K$_{2}$MgSiS$_{4}$ in #121; DFT (PBEsol); mean atomic volume 23 Å³ per atom
CoAuCu in #156, +1% (11$\bar{2}$0) biaxial strain; r2SCAN meta-GGA; net magnetic moment μ 0.6 μB per atom
Y$_{6}$Cr$_{2}$InN$_{3}$ in #12; DFT (PBEsol) (remark: not the ground state); D(E) averaged from about 0.4 eV below to about 0.4 eV above E$_{F}$ 0.684 states/eV per atom; near-E$_{F}$ spin polarization 5.84 %; Hill shear modulus 44.32 GPa; VRH Young's modulus 111.4 GPa; maximum zone-centre phonon frequency ω$_{max}$ of the modelled cell 430.0 cm⁻¹; maximum atom-resolved spin moment 4.032 μB
orthorhombic CuGeO$_{3}$, -1% (001) biaxial strain; PBEsol+SOC (remark: not the ground state); net magnetic moment μ 0.2 μB per atom
Ti$_{4}$RhPd in #123, -3% (001) biaxial strain; OFR2; theoretical band gap 0.0 eV
Ca$_{2}$Au in #64, uniaxially strained by +0.5% along [100]; DFT-LDA; theoretical band gap 0.0 eV
LaPtIn$_{3}$ in #107, +1% (001) biaxial strain; DFT (PBEsol); wavenumber of the lowest-lying optical phonon at the Brillouin zone centre (negative if imaginary) 29.35 cm⁻¹
SiAs in #107, with the lattice vectors of GeAs; DFT (PBEsol); ρ(300 K) 9 μΩ cm
MgSiPSb in #9; DFT (PBEsol); θ$_{D}$ from the mean sound velocity 300.7 K
LaLuO$_{3}$ in #187; LDA (VWN); m$_{h}$* (harmonic average over directions) 1.767 m_e
ordered Cd$_{0.4}$Hg$_{0.6}$S in #160; PET-MAD-S 1.6+D3(BJ) (machine-learned potential); enthalpy of formation -0.5 eV per atom
YHfAl$_{6}$ in #187; HISS+SOC; theoretical band gap 0.0 eV